Calculated properties

Formula; System; Functional; Remark; Result
low-cristobalite SiO₂(101) (single-silanol coverage: 4.9 nm⁻²); "band of the C-C stretch of CH3 bonded to C (mixed with the rock of CH3 bonded to C; the lower in wavenumber of 2 such; 3 modes per cell) at the reacting site after the step O-H* + Hf(OEt)4 → O-Hf(OEt)3* + EtOH, cell covering 1.6 square nanometres"; r2SCAN+rVV10; "not checked against measurements; the product may have lower forms"; infrared intensity (per cell, field normal to the surface) 17 km/mol
H-passivated Si(100)-2×1 surface made up of H–Si–Si–H dimers; "band of the skeletal bend at Si bonded to C, two O and Si (mixed with the Si-Si stretch of Si bonded to C, two O and Si; the highest in wavenumber of 3 such; one mode per cell) at the reacting site after the step Si-H* + SiPh(OMe)3 → Si-SiPh(OMe)2* + MeOH, cell covering 1.2 square nanometres"; GGA-PBEsol; "not checked against measurements; the product may have lower forms; rough, from few k-points"; infrared intensity (per cell, summed over both in-plane directions) 23 km/mol